DFT results

WC run on Cd3BN3 (P4/mmm) finished: wavenumber of the lowest-lying optical phonon at the Brillouin zone centre (negative if imaginary) = 51.76 1/cm
MACE-MPA-0 (machine-learned potential) run on Sc2Te3 (R-3c) finished: wavenumber of the lowest-lying optical phonon at the Brillouin zone centre (negative if imaginary) = 51.78 1/cm
PET-OMat-S (machine-learned potential) run on CrNb2CN2 (I4/mmm) finished: wavenumber of the lowest-lying optical phonon at the Brillouin zone centre (negative if imaginary) = -131.1 1/cm
rigid-ion Morse (force field) run on NiO (Fm-3m), +1.6% biaxial strain in the (001) plane (remark: not the ground state) finished: wavenumber of the lowest-lying optical phonon at the Brillouin zone centre (negative if imaginary) = 298.3 1/cm
EAM (force field) run on NiCu₃Al₃ (R3m) (remark: doubtful: it relaxed to a cell whose proportions differ from the given one's by over 8%) finished: wavenumber of the lowest-lying optical phonon at the Brillouin zone centre (negative if imaginary) = 39.52 1/cm
PET-OMat-S (machine-learned potential) run on RhCu₁₁ (C2/m) finished: wavenumber of the lowest-lying optical phonon at the Brillouin zone centre (negative if imaginary) = 107.8 1/cm
BEEF-vdW run on TaZnIn₂ (P4/mmm) finished: wavenumber of the lowest-lying optical phonon at the Brillouin zone centre (negative if imaginary) = 91.66 1/cm
DFT-PBEsol run on Sn₂SeO₅ (P-42₁c) finished: wavenumber of the lowest-lying optical phonon at the Brillouin zone centre (negative if imaginary) = 22.40 1/cm
SevenNet-0 (machine-learned potential) run on NiZn₂Cu₄ (R3m) finished: wavenumber of the lowest-lying optical phonon at the Brillouin zone centre (negative if imaginary) = 38.85 1/cm
HSE03 run on YTiVIr₂ (I-4m2) finished: wavenumber of the lowest-lying optical phonon at the Brillouin zone centre (negative if imaginary) = 116.4 1/cm
PET-MAD-S 1.6+D3(BJ) (machine-learned potential) run on CsMg₂Cd₂As₃ (P4mm) finished: wavenumber of the lowest-lying optical phonon at the Brillouin zone centre (negative if imaginary) = 46.77 1/cm
DFT-PBEsol run on RuCoCuAl (P4mm) finished: wavenumber of the lowest-lying optical phonon at the Brillouin zone centre (negative if imaginary) = 180.3 1/cm
DFT-PBEsol run on Ba2UAg2S5 (C2/m) finished: wavenumber of the lowest-lying optical phonon at the Brillouin zone centre (negative if imaginary) = 50.11 1/cm
PET-MAD-S 1.6 (machine-learned potential) run on CsSbF4 (C2) finished: wavenumber of the lowest-lying optical phonon at the Brillouin zone centre (negative if imaginary) = 54.33 1/cm
EAM (force field) run on Co4Pd3Cu (Immm) finished: wavenumber of the lowest-lying optical phonon at the Brillouin zone centre (negative if imaginary) = 112.5 1/cm
MACE-MPA-0 (machine-learned potential) run on Cd₄SnO₅ (I4/mmm) finished: wavenumber of the lowest-lying optical phonon at the Brillouin zone centre (negative if imaginary) = -190.7 1/cm
MACE-MPA-0 (machine-learned potential) run on ordered Sn₁.₅Ge₃.₅C₃ (R3m) finished: wavenumber of the lowest-lying optical phonon at the Brillouin zone centre (negative if imaginary) = 18.43 1/cm
DFT-HSE06 run on Ru3PtAl4 (Pmmm) finished: wavenumber of the lowest-lying optical phonon at the Brillouin zone centre (negative if imaginary) = 98.25 1/cm
optB86b-vdW run on CO2 (Cmce) finished: wavenumber of the lowest-lying optical phonon at the Brillouin zone centre (negative if imaginary) = 64.37 1/cm
PET-OMat-S (machine-learned potential) run on Ti2Ir3Ni2Al3 (P4mm) finished: wavenumber of the lowest-lying optical phonon at the Brillouin zone centre (negative if imaginary) = 51.94 1/cm
PET-MAD-S 1.6 (machine-learned potential) run on YWO₄ (I4₁/a) finished: wavenumber of the lowest-lying optical phonon at the Brillouin zone centre (negative if imaginary) = 78.47 1/cm
SevenNet-0 (machine-learned potential) run on RbPrTe2 (R-3m) finished: wavenumber of the lowest-lying optical phonon at the Brillouin zone centre (negative if imaginary) = 45.52 1/cm
PET-OMAD-S (machine-learned potential) run on V₄Mo₃Ru₂ (P-3m1) finished: wavenumber of the lowest-lying optical phonon at the Brillouin zone centre (negative if imaginary) = 136.4 1/cm
SevenNet-l3i5 (machine-learned potential) run on TaCr₅ (Cmmm) finished: wavenumber of the lowest-lying optical phonon at the Brillouin zone centre (negative if imaginary) = 93.06 1/cm
PET-OMat-S (machine-learned potential) run on Sr₂Mn₄PbSi₃ (Amm2) finished: wavenumber of the lowest-lying optical phonon at the Brillouin zone centre (negative if imaginary) = 73.48 1/cm
EAM (force field) run on TiCo4Pt (F-43m) finished: wavenumber of the lowest-lying optical phonon at the Brillouin zone centre (negative if imaginary) = 39.09 1/cm
rVV10 run on C₂₂H₁₈Cl₂N₂Pd (P-1) finished: wavenumber of the lowest-lying optical phonon at the Brillouin zone centre (negative if imaginary) = 47.65 1/cm
DFT-PBEsol run on TaIr₂Co (Amm2) finished: wavenumber of the lowest-lying optical phonon at the Brillouin zone centre (negative if imaginary) = 101.8 1/cm
PET-OMat-S (machine-learned potential) run on MgCr₂Pd₉ (I4/mmm) (remark: not the ground state) finished: wavenumber of the lowest-lying optical phonon at the Brillouin zone centre (negative if imaginary) = 54.20 1/cm
r2SCAN+D3(BJ) run on SnH3BrClF (Pnma) finished: wavenumber of the lowest-lying optical phonon at the Brillouin zone centre (negative if imaginary) = 12.47 1/cm
DFT-PBEsol run on Au2Bi3 (P63/mmc) finished: wavenumber of the lowest-lying optical phonon at the Brillouin zone centre (negative if imaginary) = 28.56 1/cm
rVV10 run on C₃H₆CrN₂O₆ (P2₁/m), at 2 GPa finished: wavenumber of the lowest-lying optical phonon at the Brillouin zone centre (negative if imaginary) = 24.75 1/cm